Computed values

compound & space group & functional & K0 [GPa] & experiment \\
\hline
filled skutterudite YbFe₄P₁₂ & - & DFT (r2SCAN) & 159 & bulk modulus = 167 GPa (filled skutterudite, high-pressure X-ray diffraction) \\
C₁₂H₂₄Ca₂CoN₆O₂₄ & P1̄, #2 & r²SCAN+U+rVV10 & 27 & - \\
Pd6BiSe & R-3m & DFT (r2SCAN) & 139 & - \\
LaIrAs & P6₃/mmc, #194 & DFT (r2SCAN) & 119 & - \\
Sc₂TeO₆ & P321, #150 & DFT (r2SCAN) & 168 & - \\
Ba₃In₄Bi₄ & Immm, #71 & r²SCAN+rVV10 & 34 & - \\
ScPd8 & I4/mmm & DFT (r2SCAN) & 173 & - \\
SrCaMg₂Sn₂ & P3m1, #156 & DFT (r2SCAN) & 39 & - \\
Sr₂NiBiN & P4/mmm, #123 & DFT (r2SCAN) & 63 & - \\
As2Se2S & P-1 & r²SCAN+rVV10 & 20 & - \\
Pt₆In₅B₂ & P6̄2m, #189 & DFT (r2SCAN) & 147 & - \\
LaRh3Ge2 & P6/mmm & DFT (r2SCAN) & 164 & - \\
ScHfP2 & I41/amd & DFT (r2SCAN) & 127 & - \\
Ba₄RhAuZn₂ & P6̄m2, #187 & r²SCAN+rVV10 & 20 & - \\
Sc₃RuAl₃Si₂ & P6̄2m, #189 & DFT (r2SCAN) & 117 & - \\
Ti₆PtZn & Pm3̄, #200 & DFT (r2SCAN) & 138 & - \\